Calculated properties

Task: estimate the HSE06-D3(BJ)//r2SCAN+rVV10 result for the reaction Hf(OiPr)* + F* + iPrOH(g) → Hf(OiPr)2* + HF(g) at a top Hf atom (originally bonded to 6 F) on HfF₄(100) facet (surface area of 1.52 nm² per cell) (remark: not checked against measurements; a state may be metastable).
Answer: ΔE of ligand uptake 0.10 eV

Task: estimate the PBEsol on rescaled r2SCAN geometries result for a freestanding (0001) thin film (t = 2 nm) of Cu₂Al₃ (space group P3̄m1, no. 164) (atomic layers: 20, termination: Al on Cu (both surfaces), as-cut outer layer spacing: 0.95 Å) (remark: run without spin, though it may be magnetic).
Answer: N(EF) 0.310 states/(eV atom)

Task: estimate the PBEsol result for the band of the rock of CH3 bonded to N (the 2nd highest in wavenumber of 3 such; one mode per cell) at the reacting site after the step SiMe3(NMe2) → SiMe3* + NMe2* on W(110) covered by half a monolayer of O in 3-fold hollow sites with (2×1) periodicity (in-plane cell area of 1.1 nm²) (remark: not checked against measurements; the product may have lower forms).
Answer: IR intensity per cell from the dynamic dipole normal to the surface 0.9 km/mol

Q: What does r2SCAN+rVV10 on rev-vdW-DF2 geometries give for an ordered monolayer of the thiol C6H5F9S (R-SH → RS* + ½ H2, R = 1H,1H,2H,2H-perfluorohexyl) on bare Pt(111) surface (3.75 molecules per square nanometre, with 1 in the computational cell) (remark: this kind of calculation missed its lab check; such changes were mostly too negative)?
A: The work function difference (coated minus uncoated) is -0.35 eV.

Task: estimate the HISS result for extra O atom at an interstitial site near the amorphous Al₂O₃/amorphous InGaZnO₄ interface (0.9 Å from interface 2 in a-Al₂O₃, bonded to 2 O for q = +2 and to 3 Al for q = -2) (remark: one site in one model; a metastable level in HSE06; not converged with the cell's size; the same calculation in HSE06 missed its lab check).
Answer: 0/-1 CTL referenced to the VBM of amorphous InGaZnO₄ 3.28 eV

Q: What does DD-PBE0 on HSE06 geometries give for a Mg atom occupying a Ga lattice site complexed with an Al atom occupying a Ga lattice site in alpha-GaN (charge 0, spin 1/2, about C1 symmetry, nucleus: Al with 4 N at 1.85 to 1.91 Å, part of the defect, 3.8 Å from the atom with the most spin) (remark: may not be the lowest state of this charge; not fully relaxed; the cell is far too small for this state; the isotropic part lacks core polarization)?
A: The isotropic ²⁷Al HFCC is -3.80 MHz and the axial part b of the aluminum-27 hyperfine interaction (A∥ = A_iso + 2b) is 0.07 MHz.

Task: estimate the r2SCAN+rVV10 result for a W atom (in Cl3OW; bonded to O and 3 Cl, and to 2 Mo of the surface) of reacted WOCl4 (split into Cl3OW (on Mo) and Cl (on Mo)) on clean Mo(110) surface (areal coverage of 0.89 per square nanometer) (remark: other products may be lower).
Answer: d(W–O) 1.82 angstrom, smallest bond length d(W–Cl) 2.29 angstrom, longest W-Cl bond distance 2.79 angstrom, closest W–Mo contact distance to the surface 2.58 angstrom, largest W(adsorbate)–Mo(surface) bond distance 2.63 angstrom and height relative to the topmost heavy atom of the surface before adsorption 2.2 angstrom

Task: estimate the r2SCAN-D4//ωB97X-D3(BJ) result for the gas-phase dissociative electron attachment e⁻ + YPhCl2 → YCl2⁻ + Ph (remark: not checked against measurements).
Answer: thermodynamic threshold (T = 0 K) 2.07 eV

Q: What does HSE06 give for an O atom (bonded to 2 Si at 1.63 Å with an angle of 131°; 2.2 Å from the defect's centre; 0.8 Å into the 4H-SiC from the interface) at a Si vacancy (charge -1; spin moment 1 μB; 2.2 Å into the 4H-SiC from the interface) in a stack of SiO2 on 4H-SiC(11-20) (remark: one small model of the interface; includes a wider rearrangement of the stack; atoms move off their sites)?
A: The IAO partial charge on O in the ground state is -0.89 e.

Task: estimate the HSE06 on r2SCAN geometries result for an O atom (bonded to 2 Ga and 1 Zn; 3.57 Å from the defect) at interstitial H (charge -1; as H on metal; nearest metals Ga at 1.7 Å, Zn at 1.7 Å, Ga at 3.0 Å, Ga at 3.1 Å and Ga at 3.2 Å) in gallium zinc oxide (amorphous, 5 Ga per 1 Zn) (remark: such values missed their lab check; a learned potential made the glass; usually not the lowest form at this charge; includes a lasting rearrangement of the glass).
Answer: ¹⁷O quadrupolar coupling constant C_Q 4.55 MHz

Task: estimate the DD-r2SCAN result for a N atom occupying a C lattice site complexed with an As atom occupying a Si lattice site in 4H-SiC (charge-state-specific ground-state geometry) (remark: not checked against measurements).
Answer: defect relaxation volume in charge state +1 at EF = E_VBM 3.0 Å³, relaxation volume in charge state +1 with the Fermi level at the conduction band minimum 3.5 Å³, strain derivative of the defect formation energy, dE_f/dε, for biaxial tension in the (001) plane, q = +1, EF at the VBM -157 meV/%, dE_f/dε for uniaxial stress ∥ [100] (ε > 0 in tension, q = +1, EF = E_VBM, min. over orientations) -98 meV/% and max. dE_f/dε over orientations (uniaxial stress ∥ [100], tensile ε > 0, q = +1, EF = E_VBM) 8 meV/%

Q: What does PBEsol ΔSCF on HSE06 geometries give for a Si atom (bonded to 3 Si at 2.34 to 2.40 Å; 3.5 Å from the defect's centre; 7.6 Å into the Si from the interface) at a Si vacancy (charge -1; spin moment 1 μB; 7.7 Å into the Si from the interface) in a stack of SiO₂/Si(001) interface at a compressive biaxial strain of 1.5% (remark: atoms' shifts narrowly missed their lab check; one small model of the interface; the frozen core made Si's shifts 12% too large in test molecules; not converged with the cell's size)?
A: The Si 2p chemical shift due to initial-state effects, relative to the same atom in the defect-free system is -0.45 eV.

Q: What does rev-vdW-DF2 give for Ti(N(CH3)2)3Cp adsorbed on Si-terminated C54-TiSi2(111) precovered with 8.8 Cl per nm² (in-plane cell area 1.82 nm²) (remark: may include a further rebuilding of the surface)?
A: The q_ads (Bader) is 0.29 e, the change in work function due to adsorption is -0.82 eV and the highest harmonic wavenumber of the adsorbate is 3154 cm^-1.

Task: estimate the PBEsol + Landauer transport result for Ru at the Σ9 (221)[11̄0] symmetric tilt grain boundary in fcc Rh (substitutional at Rh site, 4.62 solute atoms/nm²) (remark: the same calculation in r2SCAN missed its lab check on pure metals' clean boundaries; may not be converged).
Answer: increase in resistance-area product over the clean boundary 0.075 fΩ m², resistance-area product 0.482 fΩ m², average reflection probability R 52.0 % and conductance per area from the Landauer formula 1.078 ×10¹⁵ S/m²

Q: What does HSE06 (partly with r2SCAN force constants) + T-matrix and Boltzmann transport give for a Se atom occupying an O lattice site in monoclinic HfO₂ (3-fold coordinated O site, q = 0, Se off-center after relaxation, defect density 1e20 cm⁻³, orientational average) (remark: the same calculation in r2SCAN missed its lab check; the host's anharmonic force constants fit less well than usual)?
A: The lattice thermal conductivity at 300 K with defect scattering from the mass difference only is 12.5 W/(m K) and the LTC at 300 K with the defect modelled solely by changes in interatomic force constants is 10.5 W/(m K).

Task: estimate the r2SCAN result for an O atom (bonded to 1 In and 2 Ga; 3.80 Å from the defect) at an O vacancy with one H 3.7 Å away (charge -1; as H on metal; the missing O was bonded to 1 In, 1 Ga and 1 Zn; the metals nearest to the vacant site are In at 2.2 Å, In at 2.6 Å, Ga at 3.3 Å, Zn at 3.6 Å and Ga at 3.8 Å) in amorphous indium gallium zinc oxide with an atomic ratio of In:Ga:Zn = 2:1:1 (remark: not checked against measurements; a learned potential made the glass; it may ionize in a larger cell; metals trap two of the electrons, and in HSE06 such forms are almost never as stable as charge +1; includes a lasting rearrangement of the glass; without the cell's charged background, about 0.2 eV higher per unit of positive charge; with the core hole its sign may differ).
Answer: initial-state O 1s core-level binding energy shift relative to the O average in the defect-free film 0.45 eV and initial-state oxygen 1s core-electron binding energy minus that of the same atom without the defect -0.14 eV